Calculations on P4/mmm FeNi(001) on P4mm BaTiO3(100) with r2SCAN+rVV10 (remark: this method failed a lab check: work of separation) yield an interfacial work of separation of 2.16 J m⁻².
Calculations on tetragonal TiAl(101) on top of cubic BeS(110) with r2SCAN+rVV10 (remark: this method failed a lab check: work of separation) yield an interfacial work of separation of 1.30 J m⁻².